Calculated properties

α-arsenic tritelluride, +2% biaxial strain in the (001) plane, other dimensions held by r2SCAN+D3(BJ) → energy relative to the unstrained cell 4.950 meV/atom, mean in-plane stress, positive in tension 1.303 GPa
rhombohedral In2 N5 Sc2 Y1 (#166), -2.25% biaxial strain in the (0001) plane by r²SCAN → energy relative to the unstrained cell 18.66 meV/atom, mean in-plane stress, positive in tension -10.62 GPa
Rb2LiAlF6 (P-3m1), -1% biaxial strain in the (11-20) plane by r²SCAN → energy relative to the unstrained cell 0.717 meV/atom, mean in-plane stress, positive in tension -0.803 GPa
rhombohedral Bi1 Br6 Li2 Na1 (#148), +0.75% biaxial strain in the (0001) plane by r²SCAN → energy relative to the unstrained cell 0.408 meV/atom, mean in-plane stress, positive in tension 0.296 GPa
orthorhombic In5 P4 Sb1 (#44), -2.4% biaxial strain in the (100) plane by r²SCAN → energy relative to the unstrained cell 12.33 meV/atom, mean in-plane stress, positive in tension -3.040 GPa
wurtzite MgTe (P63mc), +3% biaxial strain in the (0001) plane, other dimensions held by PBEsol+D3(BJ) → energy relative to the unstrained cell 15.22 meV/atom, mean in-plane stress, positive in tension 2.401 GPa
rock-salt titanium carbide, +1.5% uniaxial strain along [110], other dimensions held by PET-OMat-S (machine-learned potential) → energy relative to the unstrained cell 3.081 meV/atom, uniaxial stress, positive in tension 6.339 GPa
orthorhombic Al4 As2 In1 P3 (#44), -3.6% biaxial strain in the (001) plane by LDA → energy relative to the unstrained cell 22.39 meV/atom, mean in-plane stress, positive in tension -4.752 GPa
orthorhombic Ge1 O4 Si1 (#65), -3% biaxial strain in the (001) plane by r²SCAN → energy relative to the unstrained cell 27.05 meV/atom, mean in-plane stress, positive in tension -17.34 GPa
rhombohedral Be1 Hg2 Te4 Zn1 (#160), +2.4% biaxial strain in the (10-10) plane, other dimensions held by MACE-MPA-0 (machine-learned potential) → energy relative to the unstrained cell 10.45 meV/atom, mean in-plane stress, positive in tension 2.088 GPa
trigonal Hg1 Se1 Te1 Zn1 (#156), -3% biaxial strain in the (001) plane by GGA-PBEsol → energy relative to the unstrained cell 14.18 meV/atom, mean in-plane stress, positive in tension -2.755 GPa
Cu2Ga3 (P-3m1), +1.5% uniaxial strain along [0001] by PET-OMAD-S (machine-learned potential) → energy relative to the unstrained cell 0.918 meV/atom, uniaxial stress, positive in tension 1.323 GPa
rhombohedral Al2 Mg1 O6 Ti1 (#146), -1.2% uniaxial strain along [0001] by rigid-ion Morse (force field) → energy relative to the unstrained cell 1.407 meV/atom, uniaxial stress, positive in tension -3.999 GPa
rock-salt MgSe (Fm-3m), -3% biaxial strain in the (001) plane, other dimensions held by r²SCAN → energy relative to the unstrained cell 21.13 meV/atom, mean in-plane stress, positive in tension -5.974 GPa
monoclinic Hf1 S4 Zr1 (#12), -4.5% uniaxial strain along [010], other dimensions held by LDA → energy relative to the unstrained cell 22.20 meV/atom, uniaxial stress, positive in tension -7.630 GPa
zinc-blende SiGe (#216), +1% biaxial strain in the (111) plane by SevenNet-l3i5 (machine-learned potential) → energy relative to the unstrained cell 2.066 meV/atom, mean in-plane stress, positive in tension 1.493 GPa
rhombohedral C7 Ge5 Ti2 (#160), -1.2% biaxial strain in the (0001) plane by r²SCAN → energy relative to the unstrained cell 4.847 meV/atom, mean in-plane stress, positive in tension -5.378 GPa
orthorhombic Cu1 I2 Rb3 (#71), +1% biaxial strain in the (001) plane by LDA+U → energy relative to the unstrained cell 0.578 meV/atom, mean in-plane stress, positive in tension 0.211 GPa
tetragonal BaO2 (I4/mmm), -1.5% biaxial strain in the (110) plane by PET-OMat-S (machine-learned potential) → energy relative to the unstrained cell 3.216 meV/atom, mean in-plane stress, positive in tension -2.155 GPa
half-Heusler TiPtGe (F-43m), -3% biaxial strain in the (110) plane by r²SCAN → energy relative to the unstrained cell 31.07 meV/atom, mean in-plane stress, positive in tension -9.977 GPa
tetragonal Ca4 Cs2 K1 Rb1 Sb4 (#107), -1.5% uniaxial strain along [100], other dimensions held by LDA → energy relative to the unstrained cell 1.164 meV/atom, uniaxial stress, positive in tension -0.643 GPa
tetragonal B1 Cu1 S2 (#122), +1.5% biaxial strain in the (100) plane by r2SCAN-L → energy relative to the unstrained cell 3.183 meV/atom, mean in-plane stress, positive in tension 2.574 GPa
tetragonal ZrTe (zirconium monotelluride) (#129), +1.2% biaxial strain in the (001) plane by vdW-DF3-opt1 → energy relative to the unstrained cell 4.220 meV/atom, mean in-plane stress, positive in tension 2.405 GPa
orthorhombic KNbO₃ (potassium niobate) (#38), +0.8% biaxial strain in the (010) plane by PET-OMat-S+D3(BJ) (machine-learned potential) → energy relative to the unstrained cell 1.603 meV/atom, mean in-plane stress, positive in tension 2.359 GPa
GaN (gallium nitride), +2.4% uniaxial strain along [11-20] by PET-OMat-S (machine-learned potential) → energy relative to the unstrained cell 6.166 meV/atom, uniaxial stress, positive in tension 6.721 GPa
ZnO (F-43m), -1.2% uniaxial strain along [001] by LDA → energy relative to the unstrained cell 0.338 meV/atom, uniaxial stress, positive in tension -0.623 GPa
HgZn3STe3 (P3m1), +2.4% biaxial strain in the (10-10) plane, other dimensions held by GGA-PBEsol → energy relative to the unstrained cell 10.97 meV/atom, mean in-plane stress, positive in tension 2.563 GPa
AlBNAs (R3m), -3% biaxial strain in the (11-20) plane by MS2 → energy relative to the unstrained cell 28.77 meV/atom, mean in-plane stress, positive in tension -12.83 GPa
Cu2GeS2Te (Imm2), -1% uniaxial strain along [010] by GGA-PBEsol → energy relative to the unstrained cell 0.624 meV/atom, uniaxial stress, positive in tension -0.985 GPa
rhombohedral Cd3 Mg2 S5 (#166), +2% biaxial strain in the (10-10) plane by r²SCAN → energy relative to the unstrained cell 7.152 meV/atom, mean in-plane stress, positive in tension 2.881 GPa
tetragonal perovskite strontium hafnate, +3% biaxial strain in the (001) plane, other dimensions held by r²SCAN → energy relative to the unstrained cell 26.31 meV/atom, mean in-plane stress, positive in tension 9.632 GPa
orthorhombic Al1 As1 Ga1 Sb1 (#25), -1.5% biaxial strain in the (001) plane, other dimensions held by PET-OMAD-S (machine-learned potential) → energy relative to the unstrained cell 4.621 meV/atom, mean in-plane stress, positive in tension -1.979 GPa